Computed values

Crystal	System	Method	Remark	Result
amorphous In-Ga-Zn-O (In:Ga:Zn = 3:1:1)	In atom (bonded to 6 O; 3.82 Å from the defect) at an O vacancy holding one H (charge +1; as H on metal; the missing O was bonded to 3 In; nearest metals In at 2.1 Å, In at 2.1 Å, In at 2.1 Å, Ga at 3.5 Å and In at 3.8 Å)	r2SCAN meta-GGA	such values missed their lab check, which had only other elements; a learned potential made the glass; the sign means little, as η is near 1	nuclear quadrupole interaction constant C_Q(¹¹⁵In) 161 MHz; electric field gradient asymmetry parameter 0.98
In-Zn-O in the amorphous phase (In:Zn at. ratio 2:1)	In atom (bonded to 5 O; 3.90 Å from the defect) at an O vacancy holding two H (charge +2; as one H on metal and a hydroxyl; the missing O was bonded to 4 In; nearest metals In at 2.1 Å, In at 2.2 Å, In at 2.7 Å, In at 3.1 Å and In at 3.5 Å)	r2SCAN meta-GGA	such values missed their lab check, which had only other elements; a learned potential made the glass	nuclear quadrupole interaction constant C_Q(¹¹⁵In) -126 MHz; electric field gradient asymmetry parameter 0.17
a-InGaZnO4 (cooling rate 270 K/ps)	In atom (bonded to 6 O at 2.13 to 2.42 Å), defect-free, quenched sample 4	r2SCAN meta-GGA	such values missed their lab check, which had only other elements; a learned potential made the glass	nuclear quadrupole interaction constant C_Q(¹¹⁵In) -173 MHz; electric field gradient asymmetry parameter 0.67
amorphous In-Ga-Zn-O (In:Ga:Zn = 2:1:1)	In atom (neighbours O at 2.05, 2.08, 2.16, 2.22 and 2.25 Å; nearest metal Zn at 3.02 Å; 2.57 Å from the defect) at interstitial H (charge +1; as a hydroxyl; nearest metals In at 2.6 Å, Ga at 2.6 Å, In at 2.6 Å, Ga at 2.6 Å and In at 2.9 Å)	LAK on r2SCAN geometries	such values missed their lab check, which had only other elements; a learned potential made the glass; includes a lasting rearrangement of the glass; the sign means little, as η is near 1	nuclear quadrupole interaction constant C_Q(¹¹⁵In) -312 MHz; electric field gradient asymmetry parameter 0.96
In-Ga-O in the amorphous phase (In:Ga at. ratio 3:1)	In atom (bonded to 6 O; 3.95 Å from the defect) at an O vacancy (charge +2; the missing O was bonded to 2 In and 1 Ga; nearest metals In at 2.1 Å, Ga at 2.4 Å, In at 2.8 Å, In at 3.1 Å and In at 3.5 Å)	HSE06 on r2SCAN geometries	such values missed their lab check, which had only other elements; a learned potential made the glass; includes a lasting rearrangement of the glass; the sign means little, as η is near 1	nuclear quadrupole interaction constant C_Q(¹¹⁵In) -166 MHz
amorphous In-Ga-Zn oxide (In:Ga:Zn = 5:1:3)	In atom (bonded to 5 O and 1 H; to 6 O without the defect; 1.99 Å from the defect) at an O vacancy holding two H (charge +2; as one H on metal and a hydroxyl; the missing O was bonded to 2 In and 1 Zn; nearest metals In at 2.0 Å, In at 2.1 Å, Zn at 2.3 Å, In at 3.2 Å and Zn at 3.3 Å)	LAK on r2SCAN geometries	such values missed their lab check, which had only other elements; a learned potential made the glass; the sign means little, as η is near 1	nuclear quadrupole interaction constant C_Q(¹¹⁵In) -105 MHz
In-Zn-O in the amorphous phase (In:Zn at. ratio 1:1)	In atom (bonded to 5 O; to 6 O without the defect; 2.69 Å from the defect) at an O vacancy holding one H (charge +1; as H on metal; the missing O was bonded to 3 In and 1 Zn; nearest metals Zn at 1.9 Å, In at 2.2 Å, In at 2.6 Å, In at 2.7 Å and Zn at 2.7 Å)	HSE06 on r2SCAN geometries	such values missed their lab check, which had only other elements; a learned potential made the glass; the sign means little, as η is near 1	nuclear quadrupole interaction constant C_Q(¹¹⁵In) 216 MHz
non-crystalline In2O3	In atom (bonded to 6 O at 2.10 to 2.31 Å), defect-free, quenched sample 4	r2SCAN meta-GGA	such values missed their lab check, which had only other elements; a learned potential made the glass	nuclear quadrupole interaction constant C_Q(¹¹⁵In) 168 MHz; electric field gradient asymmetry parameter 0.69
amorphous In-Ga-Zn-O (In:Ga:Zn = 4:2:3)	In atom (bonded to 6 O; 3.83 Å from the defect) at an O vacancy holding one H (charge -1; as H on metal; the missing O was bonded to 1 In, 1 Ga and 2 Zn; nearest metals In at 1.4 Å, In at 2.1 Å, In at 2.1 Å, Zn at 3.0 Å and Ga at 3.4 Å)	HSE06 on r2SCAN geometries	such values missed their lab check, which had only other elements; a learned potential made the glass; metals trap two of the electrons, and in HSE06 such forms are almost never as stable as charge +1	nuclear quadrupole interaction constant C_Q(¹¹⁵In) -291 MHz
amorphous In-Ga-Zn-O (In:Ga:Zn = 3:1:2)	In atom (bonded to 4 O and 1 H; to 4 O without the defect; 1.98 Å from the defect) at interstitial H (charge -1; as H on metal; nearest metals Zn at 1.7 Å, In at 2.0 Å, Ga at 2.9 Å, Zn at 2.9 Å and Zn at 3.2 Å)	HSE06 on r2SCAN geometries	such values missed their lab check, which had only other elements; a learned potential made the glass; usually not the lowest form at this charge	nuclear quadrupole interaction constant C_Q(¹¹⁵In) -215 MHz
In-Zn-O in the amorphous phase (In:Zn at. ratio 5:1)	In atom (bonded to 5 O; 3.39 Å from the defect) at an O vacancy (charge +2; the missing O was bonded to 3 In and 1 Zn; nearest metals Zn at 2.5 Å, In at 2.6 Å, In at 2.7 Å, In at 2.7 Å and In at 3.0 Å)	LAK on r2SCAN geometries	such values missed their lab check, which had only other elements; a learned potential made the glass	nuclear quadrupole interaction constant C_Q(¹¹⁵In) -245 MHz
amorphous In-Ga-Zn oxide (In:Ga:Zn = 1:1:2)	In atom (bonded to 5 O; 3.28 Å from the defect) at interstitial H (charge -1; as H on metal; nearest metals Zn at 1.7 Å, Ga at 1.7 Å, Zn at 2.9 Å, Zn at 3.0 Å and In at 3.3 Å)	LAK on r2SCAN geometries	such values missed their lab check, which had only other elements; a learned potential made the glass; usually not the lowest form at this charge; includes a lasting rearrangement of the glass	nuclear quadrupole interaction constant C_Q(¹¹⁵In) -94 MHz
amorphous In-Ga-Zn-O (In:Ga:Zn = 2:1:2)	In atom (bonded to 5 O at 2.05 to 2.33 Å), defect-free, quenched sample 3	HSE06 on r2SCAN geometries	such values missed their lab check, which had only other elements; a learned potential made the glass	nuclear quadrupole interaction constant C_Q(¹¹⁵In) -309 MHz
amorphous In-Ga-Zn-O (In:Ga:Zn = 10:1:1)	In atom (neighbours O at 2.06, 2.08, 2.09, 2.09 and 2.38 Å; nearest metal In at 3.11 Å; 2.36 Å from the defect) at an O vacancy (charge +2; the missing O was bonded to 4 In; nearest metals In at 2.1 Å, In at 2.4 Å, In at 2.6 Å, In at 2.6 Å and Zn at 3.4 Å)	LAK on r2SCAN geometries	such values missed their lab check, which had only other elements; a learned potential made the glass	nuclear quadrupole interaction constant C_Q(¹¹⁵In) 132 MHz; electric field gradient asymmetry parameter 0.47
amorphous In-Ga-Zn oxide (In:Ga:Zn = 4:1:1)	In atom (bonded to 5 O; 2.52 Å from the defect) at interstitial H (charge -1; as a hydroxyl; nearest metals Zn at 2.3 Å, Ga at 2.5 Å, In at 2.5 Å, Zn at 2.7 Å and Ga at 2.8 Å)	HSE06 on r2SCAN geometries	such values missed their lab check, which had only other elements; a learned potential made the glass; it may ionize in a larger cell; metals trap two of the electrons, and in HSE06 such forms are almost never as stable as charge +1	nuclear quadrupole interaction constant C_Q(¹¹⁵In) -199 MHz
amorphous In-Ga-Zn oxide (In:Ga:Zn = 2:2:1)	In atom (bonded to 5 O at 2.06 to 2.20 Å) (the higher in coupling of 2 such), defect-free, quenched sample 5	LAK on r2SCAN geometries	such values missed their lab check, which had only other elements; a learned potential made the glass	nuclear quadrupole interaction constant C_Q(¹¹⁵In) 162 MHz